A complex of a beryllium-for-gallium substitution and an aluminum-for-gallium substitution in β-Ga₂O₃ (charge -1, on the Ga site with 6 O at 1.94 to 2.07 Å and the Ga site with 4 O at 1.84 to 1.87 Å, atom: Be with 4 O at 1.64 to 1.84 Å, part of the defect) was studied in PBEsol ΔSCF on r²SCAN geometries (remark: such values missed their lab check, which had only other elements), where its Be 1s core-level shift with respect to Be_Ga in the -1 charge state equals 0.03 eV.